PBEsol run on titanium niobium oxide (TiNbO4) [I-4m2, tetragonal] finished: volume = 12.1 Å³/atom
PBEsol run on Pd-Au-Pb compound PdAuPb8 [C222, orthorhombic] finished: volume = 27.5 Å³/atom
PET-OMAD-S (machine-learned potential) run on lanthanum copper antimonide (LaCuSb2) [P4/nmm, tetragonal] finished: volume = 24.0 Å³/atom
SevenNet-l3i5 (machine-learned potential) run on Sc4In2AlGa3N10 [Cm] finished: volume = 11.1 Å³/atom
PBEsol run on Ru-Ir compound RuIr6 [C2/m, monoclinic] finished: volume = 14.0 Å³/atom
r2SCAN+D4 run on Se3S [Im-3m, cubic] finished: volume = 20.7 Å³/atom
PBE run on ordered Al0.25Ga0.75P [P-43m, cubic] finished: volume = 20.9 Å³/atom
PET-OMat-S+D3(BJ) (machine-learned potential) run on SnS2 [Fd-3m] finished: volume = 23.0 Å³/atom